PBEsol run on Co2OTe (space group P3m1), +2.4% uniaxial deformation along [11-20] finished: lattice parameter a = 3.400 Å, c lattice constant = 5.768 Å, D_calc = 7.375 g/cc, nearest-neighbor distance averaged over all atoms = 2.007 Å, shortest O–neighbor distance in the first coordination shell = 1.822 Å, longest O bond length in the first coordination shell = 1.987 Å
PBE run on Fe7Ni (space group P4/mmm) finished: lattice parameter a = 2.856 Å, c lattice constant = 11.34 Å, D_calc = 8.072 g/cc, nearest-neighbor distance averaged over all atoms = 2.465 Å, shortest Fe–neighbor distance in the first coordination shell = 2.462 Å, longest Fe bond length in the first coordination shell = 2.477 Å